{"formula": "Ca5 P2 Sb6", "sg": "C2/m", "xc": "r2SCAN", "computed Eg (direct) [eV]": 0.78}
{"formula": "Mg₂Rh₃Al₂ intermetallic", "sg": "R3̄m", "xc": "r2SCAN", "formation energy from the elements [eV per atom]": -0.71}
{"formula": "ZnC₂H₅Cl", "sg": "Pmn2₁", "xc": "r2SCAN+rVV10", "computed bandgap [eV]": 4.05}
{"formula": "KClO3", "sg": "R3m", "case": "gap: G0W0", "xc": "the Bethe-Salpeter equation (on r2SCAN's bands, from G0W0's gap)", "computed energy of the lowest optically active exciton (with Eg from G0W0) [eV]": 6.58}
{"formula": "BeBr2", "sg": "P3m1", "xc": "rev-vdW-DF2", "D_calc [g/cm³]": 3.91, "experiment": "BeBr2 (orthorhombic, Ibam): density 3.465 g/cm³ (298 K)"}
{"formula": "As1 Br1 Cd1 Hg1", "sg": "I2₁2₁2₁", "xc": "r2SCAN", "computed bandgap [eV]": 1.03}
{"formula": "MoGaGe", "sg": "I4mm", "xc": "r2SCAN", "formation energy from the elements [eV per atom]": -0.04}
{"formula": "sodium gallium germanide Na₄GaGe", "sg": "P4/nmm", "xc": "r2SCAN", "net magnetization [μB/atom]": 0.00}
{"formula": "strontium copper oxide SrCu₂O₂", "sg": "I4₁/amd", "xc": "HSE06", "computed Eg (direct) [eV]": 3.12, "experiment": "band gap 3.3 eV (tetragonal, direct)"}
{"formula": "HfIr2", "sg": "P63/mmc", "case": "wavelength: 450, thickness: 10", "xc": "PBE, from the optical spectrum", "Drude plasma frequency [eV]": 2.91}
{"formula": "KTi₂Ni₃Bi₃ intermetallic", "sg": "Imm2", "xc": "HSE06", "computed Eg (direct) [eV]": 1.04}
{"formula": "CsBa₂Au₂Cd intermetallic", "sg": "P4/mmm", "xc": "PBE", "net magnetization [μB/atom]": 0.00}